Simulation summary

Q: What does r2SCAN+rVV10 give for RbAs3O6 [P-1]?
A: The stabilization energy due to electron self-trapping is 1.09 eV, the self-trapped electron level depth is 3.09 eV and the self-trapping energy E<sub>ST</sub> of an electron polaron on a metal or metalloid atom is 1.09 eV.